According to GGA-PBEsol, Ni$_{2}$Sn (space group No. 129) has an elastic constant C$_{33}$ of 267.0 GPa, an elastic constant C$_{44}$ of 49.34 GPa, an unscreened plasma energy averaged over polarisation directions of 4.774 eV, an in-plane Drude plasma frequency of 4.647 eV, an ω$_{p}$ ∥ c of 5.018 eV and a direction-averaged ρλ of 11.82 10⁻¹⁶ Ω m².
At the HSE06 level, double perovskite Ba$_{2}$ErBiO$_{6}$ (in the Ba$_{2}$ErSbO$_{6}$ lattice) shows a net magnetization of 0.30 μ_B/atom.
According to GGA-PBEsol, Hf$_{3}$VN$_{4}$ (space group No. 47) (in the Hf$_{3}$TiN$_{4}$ lattice) has a net magnetization of 0.15 μ_B/atom.
At the GGA-PBEsol level, ZrSi2C3 (space group Pmm2) shows a formation enthalpy of -0.01 eV atom⁻¹.
At the r²SCAN level, BaYF5 (space group P4/mmm) (-2.25% biaxial strain in the (001) plane) (remark: without LO-TO splitting) shows a highest-frequency Γ mode without LO–TO splitting of 438 cm⁻¹.
At the LDA level, KScIn$_{2}$I$_{5}$Cl (space group No. 1) (remark: doubtful: it includes the strain energy of another functional's geometry) shows a formation enthalpy of -1.28 eV atom⁻¹.
At the DD-RSH-CAM level, HfThCl$_{8}$ (space group No. 119) (+1% (110) biaxial strain) shows a calculated E$_{gap}$ of 5.83 eV.
According to GGA-PBEsol, PbZn$_{4}$Te$_{2}$Se$_{3}$ (space group No. 8) has an effective mass of electrons of 0.92 mₑ.